Calculated properties

V_O near the a-Al₂O₃/a-In₃GaZn₂O₈ interface (at a depth of 2.3 Å in amorphous In₃GaZn₂O₈ from interface 1, with 2 Ga and 1 Zn nearest neighbors) was studied in HSE06 (remark: one site in one model; a metastable level; the glass itself may hold the carrier; not converged with the cell's size; this method missed its lab check; includes rebonding), where its vertical level above valence band of amorphous In3GaZn2O8 (charge +1 to 0) equals 2.91 eV, its relaxation energy after the vertical transition (charge +1 to 0) equals 0.85 eV, its vertical level above valence band of amorphous In3GaZn2O8 (charge 0 to +1) equals 0.82 eV, its relaxation energy after the vertical transition (charge 0 to +1) equals 1.25 eV and its mass-weighted displacement ΔQ between the charge states (+1/0) equals 16.7 amu^½ Å.